## willemite-II silicon nitride, +1.5% uniaxial strain along [001]
GFN1-xTB (tight binding) results
elastic strain energy: 1.432 meV per atom
uniaxial stress (tension positive): 2.969 GPa

## Ag1 As2 La1 Zn1 (P3m1), +5.4% shear strain between [1-100] and [0001]
PBEsol results
elastic strain energy: 0.337 meV per atom
stress in shear: 0.473 GPa